DFT results

| Crystal | Space group | Case | Functional | Result |
|---|---|---|---|---|
| MgThN2 | P3m1 | - | DFT (r2SCAN) | ΔHf -1.36 eV/atom |
| Hf2ZrNi9 | P63/mmc | (10-11) surface, no spin | DFT (r2SCAN) | work function Φ 4.50 eV |
| Mn2Co3Si | Cmmm | - | DFT (r2SCAN) | bulk modulus B0 210 GPa |
| WRh3As5 | Pm | - | r2SCAN+rVV10 | magnetization M 0.00 μB per atom |